When Rh3 Sc2 Sn1 (P3̄m1) is calculated with DFT (r2SCAN), the Drude plasma frequency is 3.18 eV, the rms Fermi velocity ⟨v_F²⟩^(1/2) is 3.34 ×10⁵ m/s, the bulk resistivity × electron mean free path is 17.8 ×10⁻¹⁶ Ω m², the ω_p,min is 3.14 eV, the Drude plasma energy (maximum over directions) is 3.20 eV and the ρ × λ (best axis) is 17.6 ×10⁻¹⁶ Ω m².
We ran DFT (r2SCAN) on Co3 Rh1 Sc2 (P6₃/mmc) and found that its bare Drude plasma energy is 2.64 eV, its lowest plasmon excitation energy is 10.06 eV, its percentage of solar radiation absorbed by an opaque slab is 40 %, its visible light transmittance of a 10 nm film is 17 %, its spectral width of the indefinite-permittivity range is 0.00 eV and its interband ε_2 averaged over 800–2500 nm is 45.
When O13 Sc2 Te5 (P1̄) is calculated with r²SCAN+rVV10, the elastic stiffness C11 is 151 GPa, the elastic stiffness C12 is 30.1 GPa, the elastic stiffness C13 is 26.1 GPa, the elastic stiffness C22 is 123 GPa, the elastic stiffness C23 is 18.1 GPa and the elastic stiffness C33 is 89.6 GPa.
We ran DFT (r2SCAN) on Ag4 Cu2 La3 (C2/m) and found that its ε″ (interband, 3 eV) is 6.6 and its ε″ (interband, 5 eV) is 4.0.
We ran r²SCAN+rVV10 on Pb2 S5 Sb2 (Pnma) and found that its elastic stiffness C11 is 41.9 GPa, its elastic stiffness C12 is 20.5 GPa, its elastic stiffness C13 is 23.6 GPa, its elastic stiffness C22 is 88.9 GPa, its elastic stiffness C23 is 30.3 GPa and its elastic stiffness C33 is 56.3 GPa.
When As1 Bi1 Cs4 K2 (P6̄m2) is calculated with r²SCAN+rVV10, the size of the As NMR quadrupolar coupling C_Q is 12.1 MHz and the position of the highest-frequency peak in the arsenic NQR spectrum is 6.07 MHz.
We ran r²SCAN+rVV10 on Se1 Te2 Y1 (Cmcm) and found that its Fermi-level DOS projected onto Y 4d orbitals (per eV per Y atom) is 0.028, its Fermi-level DOS projected onto Te 5s orbitals (per eV per Te atom) is 0.026, its Fermi-level DOS projected onto Te 5p orbitals (per eV per Te atom) is 0.24 and its Fermi-level DOS projected onto Se 4p orbitals (per eV per Se atom) is 0.023.
When Co1 Te4 Ti2 (C2/m) is calculated with DFT (r2SCAN), the mean Bader basin volume V_Bader of Co is 13.2 Å3, the mean Bader basin volume V_Bader of Ti is 11.4 Å3 and the mean Bader basin volume V_Bader of Te is 32.6 Å3.
When Ag1 Au1 Zr2 (P4mm) is calculated with DFT (r2SCAN), the bulk modulus B is 127 GPa.
When Br6 Fr2 Gd1 Na1 (Fm3̄m) is calculated with r²SCAN+rVV10 shifted to the HSE06 gap, the n_∞ is 1.73, the ε_∞ is 2.99, the n(589 nm) is 1.76, the V_d is 42, the direct absorption edge (α = 1 μm⁻¹) is 5.35 eV and the calculated optical absorption onset relative to E_g is 0.07 eV.
We ran r²SCAN+rVV10 on C₈H₆CuN₈ (C2/c) and found that its local magnetic moment on Cu is 0.69 μB.
We ran DFT (r2SCAN) on Cl1 O2 Ra1 Sb1 (Cmcm) and found that its energy above the convex hull is 0.0 meV/atom, its cohesive energy is 4.47 eV per atom, its ρ is 6.14 g/cm³ and its formation enthalpy with spin-orbit coupling is -2.261 eV per atom.